Calculated properties

- Cu2O (0 6 1) surface (Cmme, #67): r2SCAN+U+rVV10 surface energy 0.95 J/m2
- BaCa2H5F (P4/nmm, #129): r2SCAN volume 14.6 Å³/atom
- Zr2CuN (10-11) surface (P63/mmc, #194): r2SCAN work function 3.85 eV
- La2CoVO6 (P21/c, #14): r2SCAN energy of formation -2.98 eV/atom
- Mg2GaSbN4 (Pc), Zn on Ga's site: the study of a defect (r2SCAN+rVV10, against HSE06's band edges, with one trapped carrier's self-interaction removed) defect's formation energy in mid-gap, under the growth that favours it 1.27 eV
- Tl2Ba5Mn5(SO4)12 (P1, #1): r2SCAN+U theoretical band gap 1.82 eV
- Nb5B2HSe (I4/mcm, #140): r2SCAN energy of formation -0.61 eV/atom
- LiCuCdSiSe4 (I-4, #82): HSE06 theoretical least direct gap 2.15 eV, theoretical band gap with spin-orbit coupling 2.07 eV